Computed values

DFT-PBEsol run on perovskite SrTiO3 with 1 In_Ti and 1 Nb_Ti substitutions in 4 formula units, most favorable arrangement found, cell and ions relaxed, space group P1, referred to pseudo-cubic axes a ≤ b ≤ c (remark: not checked against measurements; functionals disagree on how polar it is; omits the quantum motion that keeps real SrTiO3 non-polar; includes local shifts around the defects) finished: average Ti polar off-centering along a = 0.090 Å, average b-axis polar displacement of titanium atoms = 0.093 Å, average c-axis polar displacement of titanium atoms = 0.032 Å
DFT-PBEsol run on anatase TiO2 co-doped with 2 Ga and 1 Mo on Ti sites per 8 formula units, lowest-energy arrangement identified, unstressed, Cm, a ≤ b in the ideal anatase setting (remark: not checked against measurements; includes local shifts around the defects) finished: average Ti polar off-centering along a = 0.000 Å, average b-axis polar displacement of titanium atoms = 0.006 Å, average c-axis polar displacement of titanium atoms = 0.024 Å, ionic contribution to the polarization based on formal charges = 2.1 μC/cm2
r²SCAN+rVV10 run on perovskite SrTiO3, (111) film at 0% biaxial strain, space group R3c, pseudocubic axes a ≤ b ≤ c (remark: not checked against measurements; functionals disagree on whether it's polar; its symmetry isn't settled; omits the quantum motion that keeps real SrTiO3 non-polar) finished: average Ti polar off-centering along a = 0.031 Å, average b-axis polar displacement of titanium atoms = 0.034 Å, average c-axis polar displacement of titanium atoms = 0.034 Å
DFT-PBEsol run on perovskite-type SrTiO3 in which barium replaces 1 of the strontium atoms in 4 formula units, (110) film clamped to the lattice of SrRuO3, space group Pm, pseudocubic axes a ≤ b (remark: not checked against measurements; functionals give different space groups; for one orientation of the dopants; omits the quantum motion that keeps real SrTiO3 non-polar; includes local shifts around the defects) finished: average Ti polar off-centering along a = 0.071 Å, average b-axis polar displacement of titanium atoms = 0.071 Å, average c-axis polar displacement of titanium atoms = 0.029 Å